r2SCAN+U gives Ba2CrTaO6 (Fm-3m) (at 600 K) a κ$_{lat}$ of 5.3 W/(m·K), an isotopically pure lattice thermal conductivity of 5.3 W/(m·K), a phonon thermal conductivity for a grain size of 100 nm of 3.9 W/(m·K), a lattice thermal diffusivity of 1.8 mm²/s, an isochoric volumetric heat capacity of 2.97 MJ/(m³ K) and a heat-capacity-weighted anharmonic phonon linewidth as a percentage of frequency of 2.7.
DFT (r2SCAN) predicts that tetragonal Nb$_{2}$FePtSn$_{2}$ intermetallic (I$\bar{4}$2d) (temperature: 600 K) has a κ$_{L}$ along a of 4.8 W/(m·K), a κ$_{L}$,b of 4.8 W/(m·K) and a κ$_{ph}$ ∥ c of 4.6 W/(m·K).
DFT (r2SCAN) gives monoclinic Ba$_{2}$YAlO$_{5}$ (barium yttrium aluminum oxide) (P2$_{1}$/c) (temperature: 300 K) a κ$_{L}$ along a of 1.9 W/(m·K), a κ$_{L}$,b of 2.1 W/(m·K) and a κ$_{ph}$ ∥ c of 1.7 W/(m·K).
DFT (r2SCAN) predicts that orthorhombic Cu$_{2}$NiSiS$_{4}$ (Fmm2) (temperature: 300 K) has a κ$_{L}$ along a of 7.7 W/(m·K), a κ$_{L}$,b of 6.9 W/(m·K) and a κ$_{ph}$ ∥ c of 7.2 W/(m·K).
DFT (r2SCAN) predicts that orthorhombic Al$_{5}$P$_{3}$S$_{3}$ (Pmm2) (temperature: 300 K) has a κ$_{lat}$ of 26 W/(m·K), an isotopically pure lattice thermal conductivity of 27 W/(m·K), a phonon thermal conductivity for a grain size of 100 nm of 12 W/(m·K), a lattice thermal diffusivity of 16 mm²/s, an isochoric volumetric heat capacity of 1.61 MJ/(m³ K) and a heat-capacity-weighted anharmonic phonon linewidth as a percentage of frequency of 0.53.
DFT (r2SCAN) gives triclinic NaZnHP$_{2}$O$_{7}$ (P$\bar{1}$) (temperature: 300 K) a κ$_{L}$ along a of 1.6 W/(m·K), a κ$_{L}$,b of 1.9 W/(m·K) and a κ$_{ph}$ ∥ c of 1.4 W/(m·K).
r2SCAN+U gives Sc3CrO6 (R-3) (at 600 K) a κ$_{L}$ along a of 8.9 W/(m·K), a κ$_{L}$,b of 8.9 W/(m·K) and a κ$_{ph}$ ∥ c of 8.1 W/(m·K).
r2SCAN+rVV10 predicts that monoclinic ordered Mg$_{0.5}$Hg$_{0.5}$Se (P2$_{1}$/m) (temperature: 300 K) has a κ$_{lat}$ of 1.6 W/(m·K), an isotopically pure lattice thermal conductivity of 1.6 W/(m·K), a phonon thermal conductivity for a grain size of 100 nm of 1.4 W/(m·K), a lattice thermal diffusivity of 0.99 mm²/s, an isochoric volumetric heat capacity of 1.63 MJ/(m³ K) and a heat-capacity-weighted anharmonic phonon linewidth as a percentage of frequency of 4.6.
DFT (r2SCAN) predicts that orthorhombic Gd$_{2}$WO$_{6}$ (gadolinium tungsten oxide) (P2$_{1}$2$_{1}$2$_{1}$) (temperature: 300 K) has a κ$_{L}$ along a of 3.0 W/(m·K), a κ$_{L}$,b of 3.2 W/(m·K) and a κ$_{ph}$ ∥ c of 3.2 W/(m·K).
r2SCAN+rVV10 gives orthorhombic Sr$_{3}$TaAs$_{3}$O (Pnma) (temperature: 300 K) a κ$_{L}$ along a of 4.3 W/(m·K), a κ$_{L}$,b of 3.9 W/(m·K) and a κ$_{ph}$ ∥ c of 2.3 W/(m·K).
DFT (r2SCAN) predicts that trigonal SrCa$_{2}$S$_{3}$ (strontium calcium sulfide) (P$\bar{3}$m1) (temperature: 300 K) has a κ$_{lat}$ of 9.0 W/(m·K), an isotopically pure lattice thermal conductivity of 9.3 W/(m·K), a phonon thermal conductivity for a grain size of 100 nm of 6.1 W/(m·K), a lattice thermal diffusivity of 5.8 mm²/s, an isochoric volumetric heat capacity of 1.57 MJ/(m³ K) and a heat-capacity-weighted anharmonic phonon linewidth as a percentage of frequency of 0.84.
DFT (r2SCAN) gives hexagonal Ce$_{3}$CdAlS$_{7}$ (cerium cadmium aluminum sulfide) (P6$_{3}$) (temperature: 300 K) a κ$_{L}$ along a of 1.2 W/(m·K), a κ$_{L}$,b of 1.2 W/(m·K) and a κ$_{ph}$ ∥ c of 1.6 W/(m·K).